Simulation summary

## gaseous InH2(OH2), name: aquadihydridoindium
binary-encounter-Bethe (BEB) theory on Hartree-Fock orbitals with an ωB97M-V threshold results
remark: not checked against measurements
total electron impact ionisation cross-section at 8 eV: 0.260 Å²
total electron impact ionisation cross-section at 10 eV: 0.728 Å²
total electron impact ionisation cross-section at 12 eV: 1.36 Å²
total electron impact ionisation cross-section at 15 eV: 2.37 Å²
total electron impact ionisation cross-section at 20 eV: 3.84 Å²
total electron impact ionisation cross-section at 30 eV: 5.75 Å²

## gaseous Ru(CO)3(N2), name: tricarbonyl(dinitrogen)ruthenium
binary-encounter-Bethe (BEB) theory on Hartree-Fock orbitals with an ωB97M-V threshold results
remark: not checked against measurements; Hartree-Fock's electronic state may differ from DFT's
total electron impact ionisation cross-section at 8 eV: 0.0202 Å²
total electron impact ionisation cross-section at 10 eV: 0.455 Å²
total electron impact ionisation cross-section at 12 eV: 1.23 Å²
total electron impact ionisation cross-section at 15 eV: 2.38 Å²
total electron impact ionisation cross-section at 20 eV: 4.55 Å²
total electron impact ionisation cross-section at 30 eV: 9.30 Å²

## gaseous W(NtBu)2, name: bis(tert-butylimido)tungsten
binary-encounter-Bethe (BEB) theory on Hartree-Fock orbitals with an ωB97M-V threshold results
remark: not checked against measurements; Hartree-Fock's electronic state may differ from DFT's; spin-contaminated
total electron impact ionisation cross-section at 8 eV: 0.447 Å²
total electron impact ionisation cross-section at 10 eV: 1.16 Å²
total electron impact ionisation cross-section at 12 eV: 2.29 Å²
total electron impact ionisation cross-section at 15 eV: 4.94 Å²
total electron impact ionisation cross-section at 20 eV: 11.5 Å²
total electron impact ionisation cross-section at 30 eV: 21.0 Å²

## gaseous GaMe2(NEtMe), name: (ethylmethylamido)dimethylgallium
binary-encounter-Bethe (BEB) theory on Hartree-Fock orbitals with an ωB97M-V threshold results
remark: not checked against measurements
total electron impact ionisation cross-section at 8 eV: 0.0359 Å²
total electron impact ionisation cross-section at 10 eV: 0.441 Å²
total electron impact ionisation cross-section at 12 eV: 1.03 Å²
total electron impact ionisation cross-section at 15 eV: 2.50 Å²
total electron impact ionisation cross-section at 20 eV: 6.81 Å²
total electron impact ionisation cross-section at 30 eV: 13.0 Å²